| crystal | space group | system | method | remark | result |
|---|---|---|---|---|---|
| initially bare NiSi(010) surface (Pnma, shortest axis b) at an adsorbed Cl coverage of 7.1 nm⁻² | - | reaction Cl(g) → Cl(surface), in-plane supercell area: 1.13 nm2 | r²SCAN+rVV10 | not checked against measurements; a rebuilt layer, which a real surface needn't reach; the starting surface has a lower form | mean differential reaction energy over the range from zero to this coverage -3.54 eV |
| reaction TiCpCl3* → TiCpCl2* + Cl* on Si-terminated C54-TiSi2(111) | - | - | harmonic transition-state theory on r²SCAN+rVV10//rev-vdW-DF2 | the same calculation in rev-vdW-DF2 missed its lab check on barriers | log10 k_fwd (s⁻¹) at 200 °C 7.4; log10 k_fwd (s⁻¹) at 300 °C 8.2; log10 k_fwd (s⁻¹) at 400 °C 8.7; base-10 logarithm of the per-site reverse rate constant in s⁻¹ at 300 °C and unit coverages 6.1; common logarithm of the reaction probability per molecule striking the surface from the gas at 300 °C -4.1 |
| gas-phase dissociation GeH2(SMe2)⁻ (in loosely held pieces) → GeH(SMe2) + H⁻ | - | - | ωB97M-V//ωB97X-D3(BJ) | not checked against measurements | dissociation energy (T = 0 K) 2.59 eV |
| monoclinic ZrO2 | P21/c | nitrogen on the oxygen site (N_O), charge +2, spin 1/2, on the O site with 3 Zr at a mean 2.09 Å, about C1 symmetry, nucleus: O with 3 Zr at 2.07 to 2.18 Å, 2.63 Å from the atom with the most spin | hybrid DFT (HSE06) | - | ¹⁷O HFC principal value A_ii (lowest in magnitude) 0.11 MHz; principal component of A(¹⁷O) with the second-largest magnitude -0.30 MHz; largest-magnitude principal value of the ¹⁷O hyperfine tensor -14.4 MHz; core-polarization contribution to the ¹⁷O isotropic hyperfine coupling constant 3.82 MHz |
| the reaction CH3NCNCH3* → CH3NCNCH2* + H* on Si-terminated CoSi2(111) | - | - | rev-vdW-DF2 | - | TS C···H distance (bond cleavage) 1.54 Å; ν‡ (magnitude of the imaginary frequency, fixed slab) 893 cm⁻¹; net Bader charge of the adsorbate at the transition state -0.92 e; ZPE correction to E_a,fwd -0.22 eV |
| gas-phase reaction Mo(CO)5 + Si(OH)2(OSiH3)2 → MoH(OSi(OH)(OSiH3)2)(CO)5 | - | second reactant: a molecular model of a geminal silanol; surface modeled: silica | PBE0-D3(BJ)//ωB97X-D3(BJ) | not checked against measurements | enthalpy of activation at 298 K (singlet pathway, from separated reactants) 70.3 kJ mol⁻¹ |
| aqueous half-reaction [MoO2(OH)(H2O)3]⁺ + e⁻ ⇌ [MoO(OH)3(H2O)] + H2O | - | - | ωB97M-V/SMD//B3LYP-D4 with 12 explicit outer waters | the method's mean absolute error on like measurements is 0.19 V | standard reduction potential vs. SHE 0.16 V |
| two-atom system of uncharged Sr and Tl in free space | - | energy: CM frame, scattering: classical, potential: repulsive part, state: lowest found | scalar-relativistic LDA | not checked against measurements | momentum-transport cross section for collisions at 100 eV 5.58 Å²; momentum-transport cross section for collisions at 300 eV 3.52 Å²; momentum-transport cross section for collisions at 1000 eV 2.01 Å²; momentum-transport cross section for collisions at 3000 eV 1.10 Å² |
| Al(C2H5)I2(ads) → Al(C2H5)I(ads) + I(ads) on Al-terminated γ-TiAl(110) | - | - | r²SCAN+rVV10//rev-vdW-DF2 | the same calculation in rev-vdW-DF2 missed its lab check; the slab's lower magnetic state isn't used | forward barrier E_a,fwd, referenced to the adsorbed reactant 0.03 eV; transition-state energy relative to the gas-phase reactant -2.06 eV |
| orthorhombic Pca2_1 ZrO2 with Gd and Si on 6.25% and 3.12% of the cation sites and compensating V_O on 1.56% of the O sites | - | fully relaxed (zero stress), one Zr29Gd2SiO63 SQS realization, single ferroelectric domain, Voigt axes 1 ∥ long lattice vector and 3 ∥ P counted from fluorite | DFT-LDA | not checked against measurements | C44 68 GPa; C55 65 GPa; C66 103 GPa |
| gas-phase protolysis Rh(acac)(cod) + HCOOH → Rh(HCOO)(cod) + Hacac | - | Hacac: acetylacetone (enol), acac: acetylacetonate, cod: 1,5-cyclooctadiene | ωB97X-D3(BJ) | - | length of the new rhodium–oxygen bond in the first reaction product 2.14 Å; Mayer bond order between the newly bonded Rh and O atoms in the first product 0.78; Hirshfeld partial charge on the Rh atom of the first product 0.37 e; length of the newly formed H–O bond in the second product 1.01 Å; H–O Mayer bond order in the second product (new bond) 0.86 |
| (30-34) symmetric tilt grain boundary about the [1-210] axis in hcp Ru | - | - | PBEsol + Landauer transport | the same calculation in r2SCAN missed its lab check | AR 0.440 fΩ m²; mean electron reflectance 42.4 %; Landauer conductance divided by cross-sectional area 0.9631 ×10¹⁵ S/m² |